Computed values

Ti3In (Pm-3m) | GGA-PBEsol (remark: doubtful) | average electron speed at the Fermi level: 2.009 10⁵ m/s